Within r2SCAN, interstitial nitrogen (N_i) in m-hafnia (charge state +1) (remark: such values missed their lab check, which had only other elements; the frozen core may make Hf's shifts 10 to 20% too large) is found to have a Hf 4f initial-state CLS (binding-energy scale, perfect-crystal reference) of one atom at a distance of 2.2 Å from the defect centre of 0.19 eV, a Hf 4f initial-state CLS (binding-energy scale, perfect-crystal reference) of one atom at a distance of 2.4 Å from the defect centre of 0.19 eV, a Hf 4f core-electron binding energy shift ΔCEBE referenced to defect-free bulk (initial-state model, mean of 2 atoms at a distance of 3.0 Å from the defect centre) of 0.40 eV, a Hf 4f initial-state CLS (binding-energy scale, perfect-crystal reference) of one atom at a distance of 3.1 Å from the defect centre of 0.19 eV and a Hf 4f initial-state CLS (binding-energy scale, perfect-crystal reference) of one atom at a distance of 3.5 Å from the defect centre of 0.38 eV.
Within r2SCAN, the nitrogen-fluorine pair (N_O–F_O) in HZO (HfZrO4) (Pc, #7) (polar orthorhombic phase, alternating Hf/Zr (001) layers, charge state -2, at the O site coordinated by 2 Zr (2.04–2.16 Å) and 1 Hf (2.13 Å) and the O site coordinated by 2 Hf (2.12–2.24 Å) and 2 Zr (2.15–2.26 Å)) (remark: such values missed their lab check, which had only other elements) is found to have a Hf 4f initial-state CLS (binding-energy scale, perfect-crystal reference) of one atom at a distance of 4.5 Å from the defect centre of -0.71 eV and a Zr 3d initial-state CLS (binding-energy scale, perfect-crystal reference) of one atom at a distance of 5.4 Å from the defect centre of -0.45 eV.